Simulation summary

## Si(110)-H surface, neutral S atom on Si's site, in-plane supercell area 1.25 nm²
rev-vdW-DF2//r2SCAN+rVV10 results
remark: r2SCAN+rVV10 missed its lab check
segregation energy from the sixth atomic layer to the second atomic layer (negative if favourable): 0.14 eV
segregation energy from the sixth atomic layer to the third atomic layer (negative if favourable): 0.06 eV
segregation energy from the sixth atomic layer to the fourth atomic layer (negative if favourable): 0.00 eV
segregation energy from the sixth atomic layer to the top atomic layer, with that site's H gone to the gas as ½ H2 (negative if favourable): -1.08 eV

## clean InN(0001)-2×2 with In adatoms, neutral C atom on N's site, 1.30 nm² cell
HSE06-D3(BJ)//r2SCAN+rVV10 results
remark: r2SCAN+rVV10 missed its lab check; the polar slab has an unscreened field
segregation energy from the sixth atomic layer to the second atomic layer (negative if favourable): -0.62 eV

## hydrogen-covered (000-1) surface of 4H-SiC, neutral Ga atom on Si's site, A_cell = 0.98 nm²
r2SCAN+rVV10 results
remark: this method missed its lab check; a state is metallic, and so sensitive to the k-mesh
segregation energy from the sixth atomic layer to the second atomic layer (negative if favourable): 0.13 eV
segregation energy from the sixth atomic layer to the fourth atomic layer (negative if favourable): 0.02 eV

## H-passivated GaN(000-1), neutral Al atom on Ga's site, 75% H coverage of the top-layer atoms, lateral cell area 1.05 nm²
ωB97M-V//r2SCAN+rVV10 results
remark: r2SCAN+rVV10 missed its lab check
segregation energy from the sixth atomic layer to the second atomic layer (negative if favourable): -0.02 eV
segregation energy from the sixth atomic layer to the fourth atomic layer (negative if favourable): 0.00 eV

## clean GaN(10-10), strained by −3.0% in its plane, neutral O atom on N's site, 1.24 nm² cell
HSE06-D3(BJ)//r2SCAN+rVV10 results
remark: r2SCAN+rVV10 missed its lab check; includes a rearrangement of the surface; the reference has a trapped carrier, so it depends on that one's depth
segregation energy from the sixth atomic layer to the second atomic layer (negative if favourable): -0.62 eV

## clean (10-10)-oriented AlN surface, neutral Be atom on Al's site, in-plane supercell area 1.23 nm²
HSE06-D3(BJ)//r2SCAN+rVV10 results
remark: r2SCAN+rVV10 missed its lab check; a carrier lies partly on the slab's underside; includes a rearrangement of the surface; may include the trapping of the dopant's carrier
segregation energy from the sixth atomic layer to the second atomic layer (negative if favourable): -0.82 eV
segregation energy from the sixth atomic layer to the fourth atomic layer (negative if favourable): -0.62 eV